Calculated properties

ordered Zr$_{0.5}$Ti$_{0.5}$N (Cmmm), neutral missing Ti atom (site 2 of 2), calculated in a cell of 32 atoms
functional: DFT-r2SCAN
average outward displacement of the defect's nearest neighbors: 0.104 Å
largest displacement of a host atom: 0.147 Å

GeSi5N8 (Pm), neutral Si vacancy (site 2 of 5), 28-atom cell
functional: DFT-r2SCAN
average outward displacement of the defect's nearest neighbors: 0.097 Å
largest displacement of a host atom: 0.252 Å

AlGa$_5$PAs$_5$ (Pm), neutral missing As atom (site 5 of 5), calculated in a cell of 24 atoms
functional: DFT-PBE
average outward displacement of the defect's nearest neighbors: -0.138 Å
largest displacement of a host atom: 0.450 Å

Al$_4$PbBaTe$_8$ (P422), neutral missing Al atom (site 1 of 2), calculated in a cell of 28 atoms
functional: DFT-PBE
average outward displacement of the defect's nearest neighbors: 0.121 Å
largest displacement of a host atom: 0.165 Å

TiSiC$_2$ (P3m1), neutral Si antisite on the Ti site (site 2 of 2), calculated in a cell of 32 atoms
functional: DFT-r2SCAN
average outward displacement of the defect's nearest neighbors: -0.113 Å
largest displacement of a host atom: 0.146 Å

BaI2 (P31m), neutral I vacancy (4-fold site), 27-atom cell
functional: DFT-PBE
average outward displacement of the defect's nearest neighbors: -0.174 Å
largest displacement of a host atom: 0.295 Å

CSi$_7$ (P1), neutral Si antisite on the C site, biaxial ε$_∥$ = -0.75%, (001) plane in the ordered lattice's basis, cell size 32 atoms
functional: DFT-PBEsol
average outward displacement of the defect's nearest neighbors: 0.338 Å
largest displacement of a host atom: 0.357 Å

GeS (R3m), neutral missing Ge atom, calculated in a cell of 32 atoms
functional: DFT-PBEsol
average outward displacement of the defect's nearest neighbors: 0.030 Å
largest displacement of a host atom: 0.107 Å

NbMoTe$_4$ (P-6m2), neutral missing Te atom (next to 3 Nb), calculated in a cell of 24 atoms
functional: rev-vdW-DF2
average outward displacement of the defect's nearest neighbors: 0.254 Å
largest displacement of a host atom: 0.428 Å

hexagonal TaB$_2$, neutral missing B atom, calculated in a cell of 24 atoms
functional: DFT-r2SCAN
average outward displacement of the defect's nearest neighbors: -0.018 Å
largest displacement of a host atom: 0.033 Å

Mo$_2$W$_2$Se$_5$Te$_3$ (P3m1), neutral Mo antisite on the W site (next to 6 Se), calculated in a cell of 36 atoms
functional: rev-vdW-DF2
average outward displacement of the defect's nearest neighbors: 0.000 Å
largest displacement of a host atom: 0.005 Å

VTiGe$_2$Si$_2$ (F222), neutral missing Ge atom, calculated in a cell of 36 atoms
functional: DFT-r2SCAN
average outward displacement of the defect's nearest neighbors: -0.073 Å
largest displacement of a host atom: 0.269 Å

rock-salt ScN (Fm-3m), neutral Sc vacancy, 32-atom cell
functional: DFT-PBEsol
average outward displacement of the defect's nearest neighbors: 0.125 Å
largest displacement of a host atom: 0.125 Å

Ti$_4$C$_3$N (R-3m), neutral missing Ti atom (next to 6 C), calculated in a cell of 32 atoms
functional: DFT-PBE
average outward displacement of the defect's nearest neighbors: 0.053 Å
largest displacement of a host atom: 0.055 Å

rocksalt InN (Fm-3m), neutral missing In atom, calculated in a cell of 32 atoms
functional: DFT-PBE
average outward displacement of the defect's nearest neighbors: 0.164 Å
largest displacement of a host atom: 0.164 Å

ScLuY$_2$O$_6$ (R3), neutral Sc antisite on the Y site (site 1 of 2), calculated in a cell of 30 atoms
functional: DFT-r2SCAN
average outward displacement of the defect's nearest neighbors: -0.118 Å
largest displacement of a host atom: 0.149 Å